- SrZr4Se8 (strontium zirconium selenide) (No. 166): r2SCAN+rVV10 incompressibility 39 GPa
- Cu3MnTe2S2 (No. 35): DFT-r2SCAN cell volume per atom 22.3 Å³/atom
- intermetallic Sc2Mg3Zr (No. 123): DFT-r2SCAN computed energy band gap 0.00 eV
- marrite (AgPbAsS3): DFT-r2SCAN formation energy from the elements -0.35 eV per atom
- K2WCl2F4 (No. 12): r2SCAN+U shifted to the HSE06 gap computed absorption threshold measured from the band-gap energy 1.44 eV, direct-transition absorption onset at α = 10 × 10⁴ cm⁻¹ 5.95 eV, coefficient of direct absorption for 589 nm light 0.00 per μm, ideal solar cell efficiency for a 0.5 μm thick absorber with direct absorption only 0.8 %
- intermetallic Y3NiAl3Sn2 (No. 189): DFT-r2SCAN average interband ε₂ between 800 and 2500 nm 18
- intermetallic ScMgCuAu (No. 216): DFT-r2SCAN bare intraband plasma frequency ħω_p 5.93 eV, energy of the lowest-lying plasmon 11.36 eV, quasi-static Q_LSPR (−ε_1/ε_2) at 633 nm 1.1, total solar absorptance of an opaque surface 31 %, visible transmittance T_vis at a film thickness of 10 nm 48 %, average interband ε₂ between 800 and 2500 nm 35
- Rb2CuIrCl6 (rubidium copper iridium chloride) (No. 164): r2SCAN+rVV10 absolute value of eQV_zz/h at the copper nucleus 3.98 MHz, highest ν_NQR(Cu) 1.99 MHz, Cl-site V_zz 17.4 ×10²¹ V/m², EFG asymmetry (Cl) 0.31, absolute value of eQV_zz/h at the chlorine nucleus 34.3 MHz, highest ν_NQR(Cl) 17.4 MHz
- Y2CuGaGe2 (yttrium copper gallium germanide) (No. 25): DFT-r2SCAN shortest Cu–Ge distance 2.32 Å, shortest Ga–Ge distance 2.42 Å, shortest Y–Ge distance 3.05 Å, shortest Y–Cu distance 3.08 Å
- CaTa4N6 (calcium tantalum nitride) (No. 63): DFT-r2SCAN imaginary part of the interband dielectric function at 0.5 eV 22, imaginary part of the interband dielectric function at 0.75 eV 24, imaginary part of the interband dielectric function at 1 eV 13, imaginary part of the interband dielectric function at 1.25 eV 12, imaginary part of the interband dielectric function at 1.5 eV 20, imaginary part of the interband dielectric function at 2 eV 21
- KAgIBr6 (No. 1): r2SCAN+rVV10 formation energy from the elements -0.54 eV per atom
- PdCu (R-3m): DFT-r2SCAN maximum ρλ over the transport axes 12.6 ×10⁻¹⁶ Ω m²
- Sc2TiAl3 (P63/mmc): DFT-r2SCAN magnetic moment per atom 0.00 μB per atom
- Sr3Nd2UAs6 (strontium neodymium uranium arsenide) (No. 12): r2SCAN+rVV10 electron DOS mass m_de 12 mₑ, N_C (300 K) 1.1e+21 cm⁻³, energy separation to the next conduction band 0.13 eV, valence-band hole effective mass 1.1 mₑ, m_h* (DOS) 3.0 mₑ, effective density of states for holes at room temperature 1.3e+20 cm⁻³
- Ce2Ni4GeSi3 (No. 115): DFT-r2SCAN shortest Ni–Si distance 2.34 Å, shortest Ni–Ge distance 2.35 Å, shortest Ce–Si distance 3.08 Å
- AcScNpO6 (actinium scandium neptunium oxide) (No. 163): r2SCAN+U m(Np) 1.05 μ_B, m(O) -0.05 μ_B
- BeP (C2/m): DFT-r2SCAN cell volume per atom 14.9 Å³/atom
- Rb2NaAsCl6 (I4/m): r2SCAN+rVV10 barycentre of the filled part of the Cl 3p band referenced to the valence band edge E_v -1.90 eV
- Cu3MnSe4 (copper manganese selenide) (No. 121): DFT-r2SCAN J_s 0.15 T, Fermi-level spin polarization 26 %
- Ba2Y2CuPtO8 (No. 62): DFT-r2SCAN elastic shear modulus 66.3 GPa, modulus of elasticity 170 GPa, Poisson ratio 0.28, ρ 7.19 g/cm^3, K 131 GPa, universal anisotropy index A^U 0.14
- intermetallic ScPdAg2 (No. 216): DFT-r2SCAN reflectance at 450 nm 42 %, reflectance at 550 nm 27 %, reflectance at 633 nm 33 %, reflectance at 650 nm 50 %
- Li2AgAsO4 (I-42m): DFT-r2SCAN average Bader charge of Li 0.90 e, average Bader charge of Ag 0.64 e, average Bader charge of As 2.78 e, average Bader charge of O -1.31 e
- La2Rh4ZnSn3 (P-4m2): DFT-r2SCAN formation energy from the elements -0.76 eV per atom
- Ba3Ti2TaO9 (barium titanium tantalum oxide) (No. 164): r2SCAN+U J_s 0.059 T, Fermi-level spin polarization 100 %